First-principles data

Formula, Symmetry, Case, Theory, Computed height of the onset of absorption above the band gap with spin-orbit coupling [eV], Refractive index at 589 nm with spin-orbit coupling, Birefringence at 589 nm with spin-orbit coupling
chalcopyrite silver gallium ditelluride, -, "gap: HSE06, wavelength: 589, thickness: 500", "an independent-particle absorption spectrum with spin-orbit coupling (r2SCAN, with HSE06's shift)", 0.13, 3.77, 0.059
ordered In₀.₅Al₀.₅S, No. 156, "gap: HSE06, wavelength: 589, thickness: 500", "an independent-particle absorption spectrum with spin-orbit coupling (r2SCAN, with HSE06's shift)", 0.34, 3.42, 0.875
SnAs₄O₁₂, No. 60, "gap: HSE06, wavelength: 589, thickness: 500", "an independent-particle absorption spectrum with spin-orbit coupling (r2SCAN, with HSE06's shift)", 0.42, 1.78, 0.049